Calculated properties

Crystal	Case	Theory	Remark	Specific resistance added to the clean boundary's [fΩ m²]	Specific resistance [fΩ m²]	Mean electron reflection probability [%]	Landauer conductance per area [×10¹⁵ S/m²]
zinc in the core of the Σ = 19 (116)[1-10] symmetric tilt CSL boundary in bcc molybdenum	substitutional at Mo site, 1.63 solute atoms/nm²	PBEsol + Landauer transport	the same calculation in r2SCAN missed its lab check on pure metals' clean boundaries; may not be converged	0.022	0.842	51.7	0.6141